Calculated properties

Q: What does PBEsol give for chalcopyrite CuGaSe$_{2}$ (uniaxially strained by -1.6% along [100])?
A: The strain energy is 0.906 meV atom⁻¹ and the longitudinal stress in uniaxial tension (+) or compression (−) is -0.831 GPa.

Task: estimate the vdW-DF result for Rh$_{3}$In in Pm$\bar{3}$m (lattice fixed to that of Pt$_{3}$In) (remark: without LO-TO splitting).
Answer: maximum zone-center phonon frequency (no LO-TO splitting) 166 cm-1

Task: estimate the r2SCAN result for ZrZn$_{2}$Si in P4/mmm (lattice fixed to that of TiZn$_{2}$Si).
Answer: ρ(300 K) 6.3 micro-ohm cm

Q: What does LDA give for MgPbP2 in I-42d (on the lattice of MgGeP2)?
A: The theoretical minimum direct band gap is 0.881 eV.

Q: What does r2SCAN give for Ge$_{4}$SnS$_{3}$Se$_{2}$ in Imm2 (remark: doubtful: it relaxed to a cell whose proportions differ from the given one's by over 8%)?
A: The ΔH$_{f}$ is -0.20 eV atom⁻¹.

Task: estimate the r2SCAN+D3(BJ)-ATM result for RbCdLaF$_{6}$ in P312.
Answer: orientationally averaged electronic relative permittivity ε$_{r}$,∞ 2.019, zero-frequency electronic refractive index (directional average) 1.421 and birefringence Δn (n$_{e}$ − n$_{o}$) -0.073

Task: estimate the r2SCAN result for SrBiBS$_{4}$ in C2/m ((100) in-plane biaxial strain of +2.4%, no out-of-plane cell relaxation).
Answer: lowest ω$_{opt}$(Γ) (< 0 if imaginary) -27.88 cm-1, orientationally averaged electronic relative permittivity ε$_{r}$,∞ 5.747 and zero-frequency electronic refractive index (directional average) 2.397

Task: estimate the PET-OMat-S (machine-learned potential) result for Al5P4Sb in I-4m2 (remark: without LO-TO splitting).
Answer: maximum zone-center phonon frequency (no LO-TO splitting) 439 cm-1

Task: estimate the r2SCAN result for KNa2LaI6 in R3 (remark: without LO-TO splitting).
Answer: maximum zone-center phonon frequency (no LO-TO splitting) 150 cm-1

Q: What does r2SCAN give for KSnSeS2 in P1?
A: The ΔH$_{f}$ is -0.80 eV atom⁻¹.

Q: What does r2SCAN+D3(BJ) give for In$_{2}$Te$_{5}$(I)?
A: The electron band mass is 0.33 m₀.

Task: estimate the HSE06 result for CrVO4-type InPO$_{4}$.
Answer: theoretical band gap E$_{g}$ 4.48 eV
Experimentally, it has a band gap of 4.5 eV (orthorhombic).